First-principles data

We ran DFT (PBE) on GaAl3O6 (space group R-3) (+1% [11-20] uniaxial strain) and found that its cell volume per atom is 9.1 A^3/atom. When Sn4GeSi3 (space group Pmm2) (biaxial ε_∥ = -2.4%, (010) plane) is calculated with GFN1-xTB (tight binding), the cell volume per atom is 26.9 A^3/atom. When Ba2HfTe4 (space group I4/mmm) (biaxial ε_∥ = +2.4%, (001) plane) is calculated with DFT (PBEsol), the cell volume per atom is 38.4 A^3/atom. When TiVSi4 (space group Amm2) is calculated with DFT (r2SCAN), the cell volume per atom is 13.5 A^3/atom.